Calculated properties

At the ωB97M-V//r2SCAN+rVV10 level, hexafluorobutadiene adsorbed on Si(100)-(2×1), with one F on each dimer atom (undissociated, 0.85 molecules/nm²) (remark: not checked against measurements; at best metastable, as a reacted form is lower in r2SCAN+rVV10) shows an adsorption energy, defined as E(adsorbate/surface) − E(surface) − E(free adsorbate) of -0.40 eV.

At the hybrid DFT (HSE06) level, oxygen vacancy (V_O) close to the interface between amorphous La2O3 and amorphous HfO2 (2.3 Å from interface 1 in a-HfO2, coordinated by 3 Hf, E_F at the a-La2O3 VBM, chemical potential referenced to O2 molecules) (remark: one site in one model; not converged with the cell's size; a lower structure may be missing; not checked against measurements) shows a formation energy for a defect charge of +2 of -1.18 eV.

According to r2SCAN on r2SCAN+rVV10 geometries, a Zn atom (bonded to 2 O of the surface) of the adsorbed product of the step O-ZnCl* + H → O-Zn* + HCl (earlier: ZnCl2 binds at O-H and loses Cl as HCl) on α-cristobalite SiO2(101) surface with 4.9 single silanol groups per nm² (θ = 0.61 nm⁻²) (remark: the product may have lower forms) has a ground-state Bader charge of Zn of 0.71 e, a net Bader charge of the core-ionized zinc atom, core-hole charge included of 1.37 e, a local spin magnetic moment on Zn in the ground state of 0.33 μ_B, a Zn atomic spin moment (core-hole state) of 0.37 μ_B and a Bader electrons gained by the adsorbate upon core-hole creation (overestimates the charge transfer) of 0.34.

According to LAK on r2SCAN geometries, As-doped ZnO (P63mc, 1.39% of Zn sites substituted, 5.9×10²⁰ cm⁻³) (periodic array of neutral dopants, undoped r2SCAN lattice, site symmetry m, no SOC) (remark: not checked against measurements; another form is close in energy, and other methods may prefer it) has a folding-corrected band slope dE/dk at the Fermi surface relative to the undoped band's of 0.94, a spectral weight retained by the unfolded band at E_F of 93 %, a contribution of arsenic orbitals to the band on the Fermi surface (FS) of 1.4 % and a band weight on replaced host atom (undoped, at FS) of 0.7 %.

According to HSE06 ΔSCF on r2SCAN+rVV10 geometries, an F atom (bonded to 2 Zr of the surface) of the adsorbed product of the step WF5* → WF4* + F* (earlier: WF6 dissociates at its bond to F) on bare monoclinic-phase ZrO2 (-111) substrate (θ = 0.75 nm⁻²) (remark: its lab check passed, but had no case like this; the product may have lower forms) has a F 1s binding energy (referenced to the vacuum level of the adsorbate-free surface, calibrated to one measured line) of 690.04 eV.

According to ωB97M-V/SMD//B3LYP-D4 with 12 explicit outer waters, the aqueous half-reaction [Ru(C10H12N2O8)(H2O)]⁻ + e⁻ ⇌ [Ru(C10H12N2O8)(H2O)]²⁻ (ligand, in any protonation state: ethylenediaminetetraacetate) (remark: the method's mean absolute error on like measurements is 0.19 V; a structure keeps a stray imaginary mode) has a standard redox potential (vs. SHE) of 0.11 V.

According to harmonic transition-state theory on r2SCAN+rVV10//rev-vdW-DF2, the elementary step (CH3)3CNH2* + O* ⟶ CH3C(CH2)(CH3)NH2* + OH* on O-precovered Ru(0001) at 9.8 O per nm² (1.02 nm² surface supercell) (remark: the same calculation in rev-vdW-DF2 missed its lab check on clean surfaces' barriers; may be too fast, as any rise to the separated fragments isn't counted) has a log10 of the forward rate constant in s⁻¹ at 200 °C, per site at unit coverages of -3.7, a log10 of the forward rate constant in s⁻¹ at 300 °C, per site at unit coverages of -1.0 and a log10 of the forward rate constant in s⁻¹ at 400 °C, per site at unit coverages of 1.0.

According to r2SCAN+rVV10//rev-vdW-DF2, CH3NC(CH3)NCH2 on Al-terminated NiAl(100) (remark: the same calculation in rev-vdW-DF2 missed its lab check on binding energies) has a ΔG_ads (harmonic approximation, 200 °C, 10 Pa) of -3.01 eV, a ΔG_ads (harmonic approximation, 300 °C, 10 Pa) of -2.70 eV and a ΔG_ads (harmonic approximation, 400 °C, 10 Pa) of -2.39 eV.

At the PBEsol on HSE06 geometries level, Zr replacing Mg (Zr(Mg)) in MgO (charge +1, spin 1/2, about D4h symmetry, nucleus: Zr with 6 O at 2.10 to 2.18 Å, part of the defect and with the most spin) (remark: hardly checked against measurements for such a metal; the orbital term is left out, and may be large; the isotropic part lacks core polarization) shows a ⁹¹Zr dipolar hyperfine term T (A∥ = a_iso + 2T) of 25.2 MHz.

According to HSE06 on r2SCAN geometries, an O atom (bonded to 3 In and 1 Zn; 3.98 Å from the defect) at interstitial H (charge -1; as a hydroxyl; nearest metals Ga at 2.5 Å, Ga at 2.5 Å, In at 2.6 Å, In at 2.7 Å and In at 2.8 Å) in amorphous mixed oxide of indium, gallium and zinc in the atomic proportions 4:1:1 (remark: such values missed their lab check; a learned potential made the glass; the structure isn't a minimum in HSE06; metals trap two of the electrons, and in HSE06 such forms are almost never as stable as charge +1) has a ¹⁷O C_Q of -2.19 MHz.

According to LAK on r2SCAN geometries, a Ga atom (neighbours O at 1.93, 1.94, 1.95 and 2.14 Å; H at 1.59 Å; nearest metal Zn at 2.88 Å; 1.59 Å from the defect) at an O vacancy holding one H (charge -1; as H on metal; the missing O was bonded to 1 In, 1 Ga and 1 Zn; nearest metals In at 1.6 Å, Zn at 1.9 Å, Ga at 2.1 Å, Ga at 3.1 Å and Ga at 3.3 Å) in amorphous mixed oxide of indium, gallium and zinc in the atomic proportions 1:2:1 (remark: such values missed their lab check; a learned potential made the glass; it may ionize in a larger cell; metals trap two of the electrons, and in HSE06 such forms are almost never as stable as charge +1; includes a lasting rearrangement of the glass) has a ⁷¹Ga quadrupolar coupling constant C_Q of -12.0 MHz and a quadrupole asymmetry parameter η of 0.72.

At the LC-ωPBE-D3(BJ)/SMD//B3LYP-D4 level, the aqueous cleavage of the Ge-O bond of Ge(GeH3)(OH)2-OGeH3 (a cluster model of germanium's native oxide) by HF (3 further explicit waters, etchant at 1 mol/L, associative path) (remark: this method missed its lab check; in ωB97M-V/SMD it lies below a neighboring minimum, so is no barrier from that side) shows a ΔG(TS2, 2 H transfers) vs. separated reactants at 25 °C of 51.7 kJ/mol and a G_rel of the 3rd TS (H transfer, T = 25 °C, zero at separated reactants) of 48.3 kJ/mol.